Simulation summary

Q: What does HISS give for an O vacancy near the interface of monoclinic HfO2(001) on amorphous SiO2 (1.9 Å into the amorphous SiO2 from interface 2, at a site bonded to 2 Si) (remark: one site in one model; shallow levels aren't counted; a nearby site is lower; a lower state of another sort isn't counted)?
A: The most stable charge state for E_F at the valence band maximum of monoclinic HfO2 is 2 e and the stable charge with the Fermi level at the CBM of monoclinic HfO2 is 0.00 e.